First-principles data

crystal; symmetry; case; functional; remark; result
PdCuAl₂(110) surface; Fm3̄m; slab thickness = 10.6 Å; HSE06; doubtful; DOS near EF (about ±0.2 eV) 0.245 states/eV per atom
HfTiS₂Se₂; Pm; Se_S[0] (next to 2 Hf and 1 Ti), 24 atoms per supercell, pure elements as reference; rev-vdW-DF2; -; energy of formation 0.56 eV
HgZn3S3Se; R3m; neutral Se-on-S antisite (site 5 of 6), 48-atom cell, from the pure elements; r2SCAN; -; energy of formation 0.25 eV
RbAg₂Cl₃; -; (010)-oriented slab, thickness ≈ 8 Å, indices referred to the ordered cell, Au substituted for the outermost Ag; PBEsol; -; calculated electronic band gap 0.82 eV
NaSr₂Ta₃O₉; P3̄m1; Vac_Ta[0] (site 1 of 2), supercell size: 30 atoms; EV93; -; DOS near EF (about ±0.4 eV) 0.408 states/eV per atom
Y2ScIn2; P4/mbm; (100) surface, 3.9 Å film; HSE06; -; calculated electronic band gap 0.00 eV
Pd5Cu5B2; F-43m; neutral O interstitial, 24-atom cell; PBEsol; -; DOS near EF (about ±0.4 eV) 0.349 states/eV per atom
Mg₃La₃Pt₂Pd; P6̄2m; -; OFR2; -; DOS near EF (about ±0.2 eV) 0.765 states/eV per atom
Zr3W3N4; C2; (100) surface, 11.8 Å film; MACE-MPA-0 (machine-learned potential); -; surface energy γ 1.73 J m⁻²
WMo₃S₆Se₂; Imm2; -; HISS; -; "calculated largest energy gap near the Fermi level 1.157 eV; calculated electronic gap between occupied and empty levels 1.157 eV"
TaNiGe; Pnma; -; HSE06; -; DOS near EF (about ±0.4 eV) 0.368 states/eV per atom
MnNi₃(100) surface; I4/mmm; slab thickness = 7.0 Å; PET-OMat-S (machine-learned potential); -; surface energy γ 2.33 J m⁻²
Ag₃Al; C2/m; -; r2SCAN+SOC; -; DOS near EF (about ±0.4 eV) 0.269 states/eV per atom
RuPt14Pd; P4/mmm; neutral Pd-on-Pt antisite (site 5 of 5), 32-atom cell; PBEsol; -; DOS near EF (about ±0.4 eV) 1.468 states/eV per atom
L12 PdCu₃; -; Au_Cu, 16.7% Au doping; HSEsol; -; DOS near EF (about ±0.4 eV) 0.206 states/eV per atom
iridium monoboride (IrB); -; (100)-oriented slab, ca. 8 Å thick, outermost iridium exchanged for platinum; PBEsol; -; "average distance from each atom to its closest neighbor 2.048 Å; thickness t measured between outermost atomic centres 7.213 Å; nearest-neighbour distance from a substitution site to the rest of the slab 2.088 Å"
perovskite YFO(001) surface; -; slab thickness = 5.1 Å; HSE06; doubtful: the run may have ended in a false, metastable or unconverged electronic or spin state; net spin moment 0.60 μB per atom
Ba₂PtSi; Amm2; Cs_Ba (next to 6 Ba, 3 Pt and 4 Si), 1/16 substitution; HSE06; doubtful: it includes the strain energy of another functional's geometry; ΔE_sub 1.21 eV
Mg₂ZrRh₄Ge; P4/mmm; Hf_Zr, 1/4 substitution; r2SCAN; -; ΔE_sub -0.29 eV
gadolinium disilicate (Gd₂Si₂O₇); P2₁/c; (010) surface plane, slab thickness = 5.5 Å; PBEsol; -; VBM depth below vacuum 5.88 eV
RuIr₂Co; I4̄m2; Vac_Ir[0] (site 1 of 2), 32 atoms per supercell, pure elements as reference; PBEsol; doubtful: the cells may be in different spin or electronic states, so their differences needn't come from the stated change; energy of formation 3.00 eV
Pb₇S₆Te; R3̄m; -; HSE06; -; "calculated largest energy gap near the Fermi level 0.860 eV; calculated electronic gap between occupied and empty levels 0.860 eV"
ZrTiTa₂Si₈; Amm2; Hᵢ[0], supercell size: 36 atoms; HSE06; -; DOS near EF (about ±0.4 eV) 0.347 states/eV per atom
Ta₂CSb₂; R3̄m; -; rVV10; without LO-TO splitting; maximum zone-center phonon frequency (no LO-TO splitting) 614 cm⁻¹
tricalcium divanadate (Ca₃V₂O₈); C2/m; Mg_V, 1/8 substitution; r2SCAN; -; "total magnetic moment per cell 3 Bohr magnetons; maximum spin magnetic moment on a single atom 0.777 Bohr magnetons"
Ta₃W₃Mo; R3m; vanadium replacing Mo, 1/4 substitution; HSEsol; -; DOS near EF (about ±0.4 eV) 0.545 states/eV per atom
RuRh₂Pd(110) surface; P4/mmm; slab thickness = 7.6 Å; r2SCAN; -; DOS near EF (about ±0.2 eV) 1.273 states/eV per atom
Rh7Ga; Fm-3m; Si substituting for Ga, 1 in 4; r2SCAN; -; DOS near EF (about ±0.4 eV) 0.979 states/eV per atom
GaAl₅GeBN₈; P1; close dopant pair; r2SCAN; -; "calculated largest energy gap near the Fermi level 1.780 eV; calculated electronic gap between occupied and empty levels 0.892 eV"
FrRb2TaTe4; I-42m; -; PBE0; -; "calculated largest energy gap near the Fermi level 2.736 eV; calculated electronic gap between occupied and empty levels 2.736 eV"
SrIr₂In₉; P6/mmm; In_Ir[0], 36 atoms per supercell, pure elements as reference; PBEsol; -; energy of formation 1.97 eV
Pb₅S₂Se₃; Immm; -; PET-OMat-S (machine-learned potential); -; lowest q = 0 optical phonon frequency ν_opt (minus sign if imaginary) -32.63 cm⁻¹